DFT results

Our DFT code (PBEsol) gives 20 nm P-doped Si (4×10²⁰ cm⁻³) on Ga-doped Si (1×10¹⁸ cm⁻³) after annealing at 1200 °C for 0.001 s a dopant drive-in of 2.58 nm, an electrical sheet resistance of 252 Ω/sq, a dopant profile abruptness at the junction of 0.416 nm/decade and an active surface doping concentration of 32.5 10¹⁹ cm⁻³.
VASP (LDA) predicts that the junction in Si obtained by diffusing As from a 20 nm surface layer at 1×10²¹ cm⁻³ into a substrate with 1×10¹⁸ cm⁻³ In for 0.062 s at 1150 °C with 3 times as many interstitials has a dopant drive-in of 4.00 nm, an electrical sheet resistance of 295 Ω/sq, a dopant profile abruptness at the junction of 0.536 nm/decade and an active surface doping concentration of 19.7 10¹⁹ cm⁻³.
Our DFT code (PBEsol) gives silicon with an initial As concentration of 3×10²⁰ cm⁻³ in the top 35 nm and 5×10¹⁸ cm⁻³ background B, after 0.05 s of diffusion at 1250 °C and 5 times the interstitial level a dopant drive-in of 9.38 nm, an electrical sheet resistance of 153 Ω/sq, a dopant profile abruptness at the junction of 1.87 nm/decade and an active surface doping concentration of 24.6 10¹⁹ cm⁻³.
VASP (LDA) gives 35 nm P-doped Si (4×10²⁰ cm⁻³) on B-doped Si (4×10¹⁸ cm⁻³) after annealing at 1175 °C for 0.001 s a dopant drive-in of 2.21 nm, an electrical sheet resistance of 148 Ω/sq, a dopant profile abruptness at the junction of 0.532 nm/decade and an active surface doping concentration of 32.1 10¹⁹ cm⁻³.